Computed values

r²SCAN+rVV10 predicts that ordered AlSb₀.₅As₀.₅ [P4̄m2, no. 115] has an enthalpy of formation of -0.40 eV atom⁻¹.

r2SCAN predicts that Y2Ru3Si3 [P4/nmm] has an enthalpy of formation of -0.94 eV atom⁻¹.

r²SCAN+U gives K₃Mo₂O₈ [C2/c, no. 15] an enthalpy of formation of -2.01 eV atom⁻¹.

r2SCAN predicts that Be₂Li₆O₅ [P1̄, no. 2] has an enthalpy of formation of -2.27 eV atom⁻¹.

r2SCAN gives GeTc₃ [P6₃/mmc, no. 194] an enthalpy of formation of 0.06 eV atom⁻¹.

r2SCAN predicts that CsGe₃Sn₂ [C2/m, no. 12] has an enthalpy of formation of -0.05 eV atom⁻¹.

HSE06+D3 predicts that Ba2AsF [R-3m] has an enthalpy of formation of -2.23 eV atom⁻¹.

HSEsol gives NNaTeZr [P4/nmm, no. 129] an enthalpy of formation of -1.33 eV atom⁻¹.

r2SCAN gives LaSi2N3Cl2 [R32] an enthalpy of formation of -1.46 eV atom⁻¹.

HSEsol gives Ba8Bi8AtCl39 [P2] an enthalpy of formation of -1.71 eV atom⁻¹.

r2SCAN gives ErPd₃Si₂ [Imma, no. 74] an enthalpy of formation of -0.82 eV atom⁻¹.

r2SCAN predicts that bismuth orthoborate [R3̄c, no. 167] has an enthalpy of formation of -1.97 eV atom⁻¹.

r2SCAN predicts that Zr2TiSi [P42/n] has an enthalpy of formation of -0.51 eV atom⁻¹.

r²SCAN+rVV10 predicts that Mg₂N₄SbY [P2/c, no. 13] has an enthalpy of formation of -0.92 eV atom⁻¹.

r2SCAN predicts that Al₁₅BCo₁₆ [Cmmm, no. 65] has an enthalpy of formation of -0.47 eV atom⁻¹.

HSE06+D3 predicts that In2P2Se3S5 [Cm] has an enthalpy of formation of -0.41 eV atom⁻¹.

r2SCAN predicts that Ge₃O₁₂Sr₄Zr [Im3̄m, no. 229] has an enthalpy of formation of -2.74 eV atom⁻¹.

r2SCAN gives AlB₂InO₆ [R3̄, no. 148] an enthalpy of formation of -2.63 eV atom⁻¹.

r²SCAN+rVV10 gives As₂Cu₂Hf [P3̄m1, no. 164] an enthalpy of formation of -0.52 eV atom⁻¹.

r²SCAN+rVV10 gives Ag₂KO₄V [I4̄2m, no. 121] an enthalpy of formation of -1.67 eV atom⁻¹.

r2SCAN predicts that Cl₁₅Li₃₁MnO₈Se [P2, no. 3] has an enthalpy of formation of -1.96 eV atom⁻¹.

r2SCAN predicts that CdGeNa₂O₄ [Pc, no. 7] has an enthalpy of formation of -1.77 eV atom⁻¹.

PBE0 gives LiCuO2 [Pnma] an enthalpy of formation of -1.07 eV atom⁻¹.

r2SCAN gives N₉Sc₄Tl₂Zr₆ [P3̄m1, no. 164] an enthalpy of formation of -1.75 eV atom⁻¹.

r2SCAN predicts that Ga₅MgO₈ [F4̄3m, no. 216] has an enthalpy of formation of -2.08 eV atom⁻¹.

r²SCAN+rVV10 predicts that GeHg₂Se₂Te₂ [C2, no. 5] has an enthalpy of formation of -0.19 eV atom⁻¹.

r²SCAN+rVV10 predicts that zinc aluminum sulfide [Fd3̄m, no. 227] has an enthalpy of formation of -1.23 eV atom⁻¹.

r2SCAN predicts that CsO₆Pt₃ [Cmcm, no. 63] has an enthalpy of formation of -0.78 eV atom⁻¹.

r2SCAN predicts that Ca2LaZn2Si2O8(AsO4) [I41/acd] has an enthalpy of formation of -2.69 eV atom⁻¹.

r²SCAN+rVV10 predicts that La6TeI10 [P-1] has an enthalpy of formation of -1.64 eV atom⁻¹.

r²SCAN+D4 predicts that LuI2 [P-3m1] has an enthalpy of formation of -1.23 eV atom⁻¹.

r2SCAN gives LuNb₃O₆ [P6₃/mcm, no. 193] an enthalpy of formation of -2.97 eV atom⁻¹.